Calculated properties

DFT-PBEsol run on Mg2SeTe in Pmn21 finished: lowest optical phonon at the zone centre (negative if imaginary) = 38.81 cm⁻¹